{"formula": "CdAlB4", "sg": "Immm", "xc": "r2SCAN", "volume [Å³/atom]": 9.8}
{"formula": "Al4GaInP2As4", "sg": "Cm", "case": "(100) biaxial strain, ε = +2%", "xc": "GFN1-xTB (tight binding)", "volume [Å³/atom]": 22.9}
{"formula": "GaIrV6", "sg": "Pm-3", "xc": "PET-OMat-S (machine-learned potential)", "volume [Å³/atom]": 13.7}
{"formula": "MnNi7", "sg": "Fm-3m", "xc": "HSE06", "volume [Å³/atom]": 11.3}